Simulation summary

orthorhombic Cu$_2$GeS$_2$Te (Imm2) / PBEsol+D3(BJ) (remark: without LO-TO splitting) / highest zone-center phonon 382 cm⁻¹